Computed values

When Sc₆TeSe₅ (No. 12) is calculated with Meep, on r²SCAN, the wire-grid polarizer extinction ratio at 365 nm is 9.1 dB and the optical transmission through the wire-grid polarizer (WGP) at 365 nm is 77 %.
Experimentally, BaCrO4 (Pnma) has a refractive index of 1.96 (hashemite, at 589 nm, orthorhombic). We ran HSE06, on the structure from r²SCAN, of the electrons alone, at long wavelengths on barite-type BaCrO₄ and found that its Δn (HSE06) is 0.008 and its n_HSE06 is 1.825.
When clinopyroxene CaMgGe₂O₆ is calculated with phonons at Γ and the response to a field (r²SCAN), the total (electronic + ionic) dielectric constant passed to AMSET is 8.9 and the effective polar phonon energy is 65 meV.
When CdS₂O₃·2H₂O (No. 14) is calculated with r²SCAN+D4, the theoretical bandgap is 3.91 eV.
We ran r2SCAN on TiW (No. 221) and found that its volume is 15.8 A^3/atom.
When NdMgGa (No. 189) is calculated with r2SCAN, the heat of formation is -0.56 eV/atom.
When the (51-1) surface of Fe8Al2Si (C2/m) is calculated with r2SCAN, the surface energy per unit area is 2.08 J m⁻².
When B1 TiC is calculated with Meep, on r²SCAN+rVV10, the wire-grid polarizer extinction ratio at 193 nm is 20.0 dB and the optical transmission through the wire-grid polarizer (WGP) at 193 nm is 31 %.
We ran Boltzmann equation in r²SCAN on Y₄In₂O (No. 11) and found that its off-diagonal share of the lattice thermal conductivity at 300 K from r2SCAN Boltzmann transport is 6.47 % and its mean phonon Γ/ω (r2SCAN, 300 K) is 1.9 %.
When Ag0.5In0.5ZnS2 (alloy) is measured, the optical gap is 1.95 eV (solid solution of ZnS and AgInS2). When AgZn₂InS₄ (No. 31) is calculated with HSE06, the theoretical bandgap is 2.26 eV.
We ran r²SCAN+rVV10 on Sb₄Se₃ (No. 166) and found that its heat of formation is -0.18 eV/atom.
We ran r2SCAN on the (130) surface of Ba2Cu3Sn5 (Ibam) and found that its work function is 3.38 eV.
When KAlSb4 (Pnma) is calculated with r2SCAN, the bulk modulus K is 24 GPa.
When Mn₅Ga₃ (No. 65) is calculated with r2SCAN, the heat of formation is -0.18 eV/atom.
We ran r2SCAN on the (110) surface of Cu2ZnGeTe4 (I-42m) and found that its surface energy per unit area is 0.41 J m⁻².
When Y3In5O12 (Ia-3d) is calculated with r²SCANh, the net spin moment is 0.00 μB per atom.
We ran r2SCAN on MgFeGaO₄ (No. 74) and found that its minimum optical vibrational frequency is 119 cm-1.
We ran r2SCAN on WMo (No. 65) and found that its G is 144 GPa and its Young's modulus is 372 GPa.
When ThSiO4 (I41/amd) is calculated with r2SCAN, the lattice thermal conductivity along the most conductive direction at 300 K (BTE, r2SCAN) is 17.77 W/(m·K) and the relative increase in r²SCAN κ_lat at T = 300 K on removing phonon-isotope scattering is 0.22 %.
When FeRh₃ (No. 194) is calculated with r2SCAN, the net spin moment is 0.00 μB per atom.
When CaP (No. 189) is calculated with r2SCAN, the Debye-averaged speed of sound is 4.27 km s⁻¹, the longitudinal sound velocity along the fastest direction is 6.81 km s⁻¹, the minimum sound velocity over all directions is 3.72 km s⁻¹, the characteristic acoustic impedance of the polycrystalline material is 16.0 MRayl and the minimum lattice thermal conductivity at 300 K (Cahill model) is 0.84 W/(m·K).
We ran G₀W₀@r²SCAN, with spin-orbit coupling where it matters, at 300 K on cubic AlAs and found that its m*_DOS (holes, G0W0) is 0.99 mₑ.
When Li₂MgGeO₄ (No. 31) is calculated with strained cells' stresses (r²SCAN), the longitudinal modulus used as AMSET input is 154 GPa.
When Y3GaO6 (Cmc21) is calculated with Boltzmann equation in r²SCAN, the off-diagonal share of the lattice thermal conductivity at 300 K from r2SCAN Boltzmann transport is 7.74 %, the κ_L,max/κ_L,min at 300 K (r2SCAN, BTE) is 1.66, the lattice contribution to the thermal conductivity along the least conducting axis at 300 K, calculated by solving the BTE with the r²SCAN functional is 4.37 W/(m·K), the mean phonon Γ/ω (r2SCAN, 300 K) is 1.8 % and the orientationally averaged κ_lat at 300 K from r2SCAN is 5.73 W/(m·K).